Calculated properties

r2SCAN ΔSCF on r2SCAN+rVV10 geometries run on (2×2)-O_fcc/Ir(111) at θ_O = 0.25, Al atom (in C4H10Al; bonded to 2 C, and to O and 2 Ir of the surface) of reacted AlEt3 (split into C4H10Al (on Ir and O) and C2H5 (on O)), coverage 0.98 × 10¹⁴ cm⁻² (remark: its lab check passed, but had no case like this; its calibration, in a metal, may not carry over; other products may be lower) finished: core-level Al 2p3/2 binding energy (from the Fermi level, calibrated to one measured line) = 72.71 eV
rev-vdW-DF2 run on reaction Ni(tmeda)Cl2* + SiI3* → Ni(tmeda)Cl* + SiClI3* on Ni/Si-terminated NiSi(111), tmeda: tetramethylethylenediamine (remark: this method puts whole depositions too far uphill) finished: reaction energy (each species adsorbed separately) = -0.35 eV